Calculations on a surface Ru atom (bonded to 9 Ru, and to Si of the adsorbate; level with the adsorbate-free surface's top heavy atom; one of 2 alike) beside intact adsorbed SiH2 on clean (0001) surface of ruthenium (0.99 nm⁻² coverage) with RPBE ΔSCF on r2SCAN+rVV10 geometries (remark: its lab check passed, but had no case like this; partly dissociated, with a bond stretched by over 18%; at best metastable, as a reacted form is lower) yield a Ru 3d5/2 core-level binding energy (CLBE, Fermi-level reference, aligned to one measured peak) of 279.60 eV and a Ru 3d5/2 binding energy shift relative to the substrate peak of -0.39 eV.